Computed values

| compound | space group | case | functional | remark | result | observed |
|---|---|---|---|---|---|---|
| MgRh2Zn3Si2 | P3m1 | - | TPSS | - | density of states within about 0.4 eV of the Fermi level 0.203 states/eV per atom | - |
| CaPtZnAl₂ | #107 | zinc-site magnesium (MgZn), on 1 of 9 sublattice sites | r2SCAN | - | substitution energy 0.81 eV | - |
| V5FeC2 | Pmn21 | - | SevenNet-0 (machine-learned potential) | - | volume 10.7 Å³/atom | - |
| MgCdZnO₃ | #115 | oxygen-site nitrogen (NO) (next to 2 Cd and 2 Zn), on 1 of 24 sublattice sites | PBEsol | - | net spin moment of the cell 1 μB; largest spin moment on one atom 0.429 μB | - |
| Pb₃SnSe₄ | #31 | neutral tin on the selenium site (SnSe) (site 2 of 3), 32-atom cell, μi = μi(pure element) | MACE-MPA-0 (machine-learned potential) | - | formation energy 1.98 eV | - |
| silicon (Si) | #11 | substitutional phosphorus (PSi) (site 6 of 9), on 1 of 36 sublattice sites | LDA | doubtful: it includes the strain energy of another functional's geometry | substitution energy 0.12 eV | - |
| M'-lutetium tantalate | - | - | HSE06 | - | calculated band gap 5.68 eV | - |
| Hf₅C₄N | #71 | - | PBEsol | - | bulk modulus 256 GPa | - |
| trinickel silicide (Ni₃Si) | #194 | nickel-site platinum (PtNi), on 1 of 18 sublattice sites | rev-vdW-DF2 | doubtful: it includes the strain energy of another functional's geometry | substitution energy 0.22 eV | - |
| LaRuPd₂Al₄ | #166 | neutral aluminum self-interstitial (Alᵢ), supercell of 32 atoms | MS0 | - | density of states within about 0.4 eV of the Fermi level 0.404 states/eV per atom | - |
| TiSn₃S₅Se₃ | #1 | neutral sulfur vacancy (VS) (site 3 of 5), supercell of 24 atoms | HISS | - | density of states within about 0.4 eV of the Fermi level 0.085 states/eV per atom | - |
| Ti8In | I4/mmm | - | MACE-MPA-0 (machine-learned potential) | - | elastic constant C44 75.95 GPa; Poisson's ratio (Hill average) 0.334; longitudinal speed of sound in a polycrystal 5.732 km/s; transverse speed of sound in a polycrystal 2.859 km/s; elastic Debye temperature 366.1 K | - |
| TiV₂MoSi₂ | #6 | - | r2SCAN+SOC | - | density of states within about 0.4 eV of the Fermi level 0.674 states/eV per atom | - |
| trirutile magnesium tantalate | - | tantalum-site tin (SnTa), on 1 of 8 sublattice sites | vdW-DF-cx | doubtful: it includes the strain energy of another functional's geometry | substitution energy 6.22 eV | - |
| BaMgAuGa2 | Imm2 | - | HSE06 | doubtful: it includes the strain energy of another functional's geometry | formation energy -0.52 eV/atom | - |
| Cr₂Ir₉Ni | #123 | neutral chromium on the iridium site (CrIr) (site 3 of 4), supercell of 48 atoms | PBEsol | doubtful | density of states within about 0.4 eV of the Fermi level 0.948 states/eV per atom; spin polarisation near the Fermi level 8.47 %; net spin moment of the cell 2.194 μB; largest spin moment on one atom 1.025 μB | - |
| Hf4O2N3 | Cm | - | LDA | doubtful: it includes the strain energy of another functional's geometry | energy of mixing from Hf4O5 and Hf4N5 in the I4/m structure -142.0 meV/atom | - |
| NbCo₂Ni(0001) slab | #166 | 18.5 Å thick film | r2SCAN | - | surface energy 2.79 J/m2 | - |
| OsRuRh₈ | #10 | - | SevenNet-0 (machine-learned potential) | - | volume 14.3 Å³/atom | - |
| orthorhombic copper germanium selenide | - | selenium-site chlorine (ClSe) (next to 3 Cu and 1 Ge), on 1 of 15 sublattice sites | r2SCAN | - | substitution energy 0.07 eV | - |
| geikielite (magnesium titanate) | #148 | titanium-site arsenic (AsTi), on 1 of 8 sublattice sites | HSE12s | - | calculated widest gap near the Fermi level 3.306 eV; calculated gap between filled and empty levels 1.350 eV; net spin moment of the cell 1 μB; largest spin moment on one atom 0.287 μB | undoped MgTiO3 (R-3): band gap = 3.7 eV (298 K) |
| Sr₂Cu | #139 | - | PET-OMAD-S (machine-learned potential) | without LO-TO splitting | highest zone-center phonon frequency 124 cm-1 | - |
| WMn₂Ga | #123 | - | PBEsol | - | bulk modulus 244 GPa | - |
| Ge₂SbS₃ | #2 | neutral germanium vacancy (VGe) (3-fold site), 36-atom cell, μi = μi(pure element) | PET-OMat-S (machine-learned potential) | doubtful: it includes the strain energy of another functional's geometry | formation energy 0.82 eV | - |
| zirconium ruthenium phosphide (ZrRuP) | #157 | - | r2SCAN | - | density of states within about 0.4 eV of the Fermi level 0.484 states/eV per atom | - |
| delta′-NbN | P63/mmc | Ba substituting for Nb, 1 in 24 | r2SCAN | - | substitution energy 6.07 eV | - |
| AgZnVO4 | - | (100) film, about 8 Å thick, with S for the outermost O | HISS | - | calculated smallest direct gap 3.205 eV | - |
| SrBiSe2F | - | Ge substituting for Bi in a sheet, 1 in 4 | HISS | - | calculated gap between filled and empty levels 0.000 eV | - |
| Ta₂W₅ | #166 | - | EAM (force field) | - | bulk modulus 269 GPa | - |
| NbPd₇(100) slab | #139 | 5.9 Å thick film | r2SCAN | - | work function 4.72 eV | - |
| CaCo₂B₂N(100) slab | #139 | 5.1 Å thick film | HSE06 | - | calculated band gap 0.00 eV | - |
| Sr6RhPt | P-31c | Ag substituting for Pt, 1 in 4 | r2SCAN+SOC | - | density of states within about 0.4 eV of the Fermi level 0.620 states/eV per atom | - |